DFT results

crystal  space group  system  functional  remark  result
Hf3S5Se  P3m1  -  PBE+D3(BJ)  doubtful  c lattice constant 17.47 angstrom
tungsten difluoride dioxide  Pmc2_1  (100) in-plane biaxial strain of +2%  rev-vdW-DF2  -  volume 20.2 Å^3/atom